AM05 predicts that As3 Bi1 Ni4 P4 in #1 (remark: doubtful: it includes the strain energy of another functional's geometry) has a mixing enthalpy with respect to Pca21 NiAsP and Pca21 NiBiP of 36.47 meV per atom.